defect complex V_O + 2 H near the heterointerface of a monoclinic HfO2(001) film on amorphous SiO2, distance to interface 1 = 0.2 Å, in m-HfO2 / DFT-HSE06 (remark: one site in one model; this method missed its lab check) / defect level (0/-2) measured from the valence band edge of monoclinic HfO2 5.07 eV